- gaseous AlMe2(CF3): PBE0-D3(BJ) electric dipole moment 3.24 D, energy of the highest-lying occupied molecular orbital -8.24 eV, calculated ΔE_HOMO-LUMO 6.99 eV, zero-point energy (ZPE) 221.1 kJ/mol, standard absolute molar entropy, 298 K 422 J/(mol K), harmonic IR peak position of the most intense band 1046 1/cm
- B + V system (two neutral atoms in free space), positive sign corresponds to δ+ on V, lowest electronic state obtained: scalar-relativistic r2SCAN dipole moment at a separation of 0.35 Å 2.04 D, dipole moment at a separation of 0.4 Å 1.71 D, dipole moment at a separation of 0.45 Å 1.47 D, dipole moment at a separation of 0.5 Å 1.44 D, dipole moment at a separation of 0.6 Å 1.81 D, dipole moment at a separation of 0.7 Å 2.42 D
- gaseous MoO2(SiH2Br)Br: ωB97X-D3(BJ) (remark: a species has a lower, rearranged form) dipole moment μ 1.56 D
- gaseous RuBr2(CO)4, name: dibromotetracarbonylruthenium: ωB97M-V without VV10//ωB97X-D3(BJ) μ 5.21 D
- gaseous Hf(EtCp)(NMe2)3, name: tris(dimethylamido)(ethylcyclopentadienyl)hafnium: ωB97M-V without VV10//ωB97X-D3(BJ) μ 0.72 D
- K + Cd system (two neutral atoms in free space), positive sign corresponds to δ+ on Cd, lowest electronic state obtained: scalar-relativistic r2SCAN dipole moment at a separation of 0.6 Å -3.80 D, dipole moment at a separation of 0.7 Å -1.65 D, dipole moment at a separation of 0.8 Å -1.68 D, dipole moment at a separation of 0.9 Å -2.41 D, dipole moment at a separation of 1 Å -3.37 D, dipole moment at a separation of 1.1 Å -4.33 D
- F + Mo system (two neutral atoms in free space), positive sign corresponds to δ+ on Mo, lowest electronic state obtained: scalar-relativistic r2SCAN dipole moment at a separation of 0.5 Å -3.53 D, dipole moment at a separation of 0.6 Å -2.47 D, dipole moment at a separation of 0.7 Å -2.10 D, dipole moment at a separation of 0.8 Å -2.90 D, dipole moment at a separation of 0.9 Å -3.26 D, dipole moment at a separation of 1 Å -3.00 D
- gaseous SO3, name: sulfur trioxide: ωB97M-V without VV10//ωB97X-D3(BJ) μ 0.00 D
- gaseous Cr(CO)3, name: tricarbonylchromium: ωB97M-V without VV10//ωB97X-D3(BJ) (remark: a ground state's spin is unsure) μ 1.07 D
- gaseous MoCl3Br, name: bromotrichloromolybdenum: ωB97M-V without VV10//ωB97X-D3(BJ) μ 0.07 D
- Ti + V system (two neutral atoms in free space), positive sign corresponds to δ+ on V, lowest electronic state obtained: scalar-relativistic r2SCAN dipole moment at a separation of 1.1 Å 0.14 D, dipole moment at a separation of 1.2 Å -0.02 D, dipole moment at a separation of 1.3 Å -0.17 D, dipole moment at a separation of 1.4 Å -0.82 D, dipole moment at a separation of 1.5 Å -0.80 D, dipole moment at a separation of 1.6 Å -0.77 D
- Mg + Os system (two neutral atoms in free space), positive sign corresponds to δ+ on Os, lowest electronic state obtained: scalar-relativistic r2SCAN dipole moment at a separation of 2 Å 0.06 D, dipole moment at a separation of 2.2 Å -0.15 D, dipole moment at a separation of 2.4 Å -0.47 D
- He + Ru system (two neutral atoms in free space), positive sign corresponds to δ+ on Ru, lowest electronic state obtained: scalar-relativistic r2SCAN dipole moment at a separation of 0.07 Å -0.79 D, dipole moment at a separation of 0.1 Å -1.16 D, dipole moment at a separation of 0.125 Å 0.54 D, dipole moment at a separation of 0.15 Å 0.56 D, dipole moment at a separation of 0.2 Å -0.67 D, dipole moment at a separation of 0.25 Å 0.63 D
- gaseous Ti(OEt)4: PBE0-D3(BJ) electric dipole moment 0.45 D, energy of the highest-lying occupied molecular orbital -7.48 eV, calculated ΔE_HOMO-LUMO 6.90 eV, zero-point energy (ZPE) 737.7 kJ/mol, standard absolute molar entropy, 298 K 611 J/(mol K), harmonic IR peak position of the most intense band 1177 1/cm
- gaseous HfCl3(NSi2H6), NSi2H6: disilylamido: PBE0-D3(BJ) electric dipole moment 2.03 D, energy of the highest-lying occupied molecular orbital -8.37 eV, calculated ΔE_HOMO-LUMO 6.73 eV, zero-point energy (ZPE) 157.3 kJ/mol, standard absolute molar entropy, 298 K 482 J/(mol K), harmonic IR peak position of the most intense band 924 1/cm
- gaseous AlMe2(OMe), name: methoxodimethylaluminium: ωB97M-V without VV10//ωB97X-D3(BJ) μ 0.97 D
- Mn + Xe system (two neutral atoms in free space), positive sign corresponds to δ+ on Xe, lowest electronic state obtained: scalar-relativistic r2SCAN dipole moment at a separation of 3.5 Å 1.21 D, dipole moment at a separation of 3.75 Å 0.75 D
- gaseous IrH(acac)(cod)I, acac: acetylacetonate, cod: 1,5-cyclooctadiene: ωB97X-D3(BJ) dipole moment μ 5.59 D
- gaseous SbH2(iPr), name: dihydrido(isopropyl)antimony: ωB97M-V without VV10//ωB97X-D3(BJ) μ 0.96 D
- gaseous TaCl5(NH2Me): PBE0-D3(BJ) electric dipole moment 4.62 D, energy of the highest-lying occupied molecular orbital -8.47 eV, calculated ΔE_HOMO-LUMO 5.27 eV, zero-point energy (ZPE) 197.1 kJ/mol, standard absolute molar entropy, 298 K 481 J/(mol K), harmonic IR peak position of the most intense band 352 1/cm
- Rh + Lu system (two neutral atoms in free space), positive sign corresponds to δ+ on Lu, lowest electronic state obtained: scalar-relativistic r2SCAN dipole moment at a separation of 1.4 Å 1.19 D, dipole moment at a separation of 1.5 Å 1.17 D, dipole moment at a separation of 1.6 Å 1.07 D, dipole moment at a separation of 1.8 Å 1.01 D, dipole moment at a separation of 2 Å 1.40 D
- gaseous Zr(NMe2): PBE0-D3(BJ) (remark: a ground state's spin is unsure) electric dipole moment 1.49 D, energy of the highest-lying occupied molecular orbital -4.13 eV, calculated ΔE_HOMO-LUMO 2.53 eV, zero-point energy (ZPE) 211.8 kJ/mol, standard absolute molar entropy, 298 K 328 J/(mol K), harmonic IR peak position of the most intense band 2988 1/cm
- gaseous Fe(tmeda)(hfac)2, from the crystal with space group C2/c, 2 formula units per primitive cell: rev-vdW-DF2 dipole moment μ 7.70 D, ⟨Fe–O⟩ 2.013 Å, ⟨Fe–N⟩ 2.270 Å
- gaseous BHCl2, name: dichloroborane: ωB97M-V without VV10//ωB97X-D3(BJ) μ 0.48 D